First-principles data

| Crystal | System | Theory | Remark | E_surf (mean of both faces) [J/m²] | Energy with respect to the bulk monoclinic (P21/c) phase [meV per cation] | Absolute difference in E_vac between the top and bottom surfaces [eV] |
|---|---|---|---|---|---|---|
| antipolar Pbca Hf₀.₅Zr₀.₅O₂ (001) slab in vacuum (5 cation layers) | indexed on a 10.0 × 5.2 × 5.1 Å cell, Hf and Zr in alternate planes, bare | PBEsol on r²SCAN+rVV10 geometries | not checked against measurements; it may have no barrier to the lower form; only metastable | 1.77 | 622.7 | 0.00 |